| Formula | Space group | System | Method | Density of states within about 0.2 eV of the Fermi energy [states/eV per atom] | Near-EF spin polarization [%] | max. atomic spin moment ms [Bohr magnetons] |
|---|---|---|---|---|---|---|
| Cr3 Pt5 | P4/mmm | constrained to the V3Pt5 lattice | r2SCAN+rVV10 | 0.973 | 57.32 | 2.897 |